DFT results

compound; space group; system; theory; result
Sc3Zr3TaN8; P2/m; -; r2SCAN; "shear modulus 152 GPa; modulus of elasticity in tension 369 GPa"
HfO₂ (hafnium(IV) oxide); Pnma; (001) surface; r2SCAN; surface energy 0.82 J/m2
As1 Pt6 Sb1 Te2; R3m; -; r²SCAN+D4; net magnetization 0.00 μB per atom
VMoO₅ (vanadyl molybdate); P4/n; -; r²SCAN+U; "shear modulus 29 GPa; modulus of elasticity in tension 65 GPa"
Al3 C3 Th1; P6₃/mmc; -; r2SCAN; K_0 167 GPa
O5 Ti1 W1; P-1; -; r²SCAN+U; atomic volume 11.2 Å3/atom
C1 Nb2 S2; P3m1; -; HSE06+D3; net magnetization 0.00 μB per atom
As7 Ba11 In1 Sb2; Iba2; -; HSE06; calculated E_g (direct) 1.44 eV
Fe3 Gd2 Ni7; R3m; -; r2SCAN; calculated band gap E_g 0.00 eV
Ga1 N1 O2 Zn2; R3m; -; HSE06; net magnetization 0.00 μB per atom
Rh3GaPb2; P6/mmm; -; r2SCAN; net magnetization 0.00 μB per atom
LiCu3Ge2O6; R-3c; -; r2SCAN; formation energy per atom -1.43 eV per atom
zircon scandium orthovanadate; -; -; r2SCAN; "shear modulus 47 GPa; modulus of elasticity in tension 129 GPa"
GeSi3; I-42d; -; r2SCAN; net magnetization 0.00 μB per atom
Ba2OsO6; Fm-3m; -; HSE06; calculated band gap E_g 2.24 eV
Tm15H4O15F11; P3m1; -; r2SCAN; K_0 135 GPa